* amorphous InGaZnO4 (cooled at 270 K/ps), In atom (bonded to 5 O at 2.07 to 2.30 Å), defect-free, quenched sample 5: HSE06 on r²SCAN geometries (remark: such values missed their lab check, which had only other elements; a learned potential made the glass) ¹¹⁵In C_Q 194 MHz
* initially adsorbate-free Cu(111) slab with Br added at an areal density of 9.1 nm⁻², recoil ejection of Br from the surface, outermost Br atom with 1 Br-Cu bond to the surface, 2.922 eV recoil along the outward surface normal, 0.66 nm² cell, 0 K, single trajectory: r²SCAN molecular dynamics normal component of the Br kinetic energy after 22.33 fs 2.32 eV, normal component of the Br kinetic energy after 42.46 fs 1.70 eV, normal component of the Br kinetic energy after 71.3 fs 1.10 eV, normal component of the Br kinetic energy after 106.13 fs 0.70 eV, normal component of the Br kinetic energy after 147.98 fs 0.46 eV
* H2S adsorbed on bare θ-TaN(0001), ending in Ta, molecularly adsorbed at 1.12 per nm²: vdW-DF2 (remark: the same calculation in r2SCAN+rVV10 missed its lab check; the surface is metastable, as it has a lower form; at best metastable, as a reacted form is lower in r2SCAN+rVV10) adsorbate binding energy Eb (more negative = stronger binding) -0.95 eV
* diamond cubic Si (Fd-3m), Sc_Si defect, charge 0, spin 1/2, about Cs symmetry, nucleus: Si with 4 Si at 2.35 to 2.36 Å, 3.39 Å from the atom with the most spin, mean of 3 alike: r²SCAN on HSE06 geometries (remark: sensitive to the k-mesh) integrated spin magnetization in the atom's Voronoi volume 0.031 electrons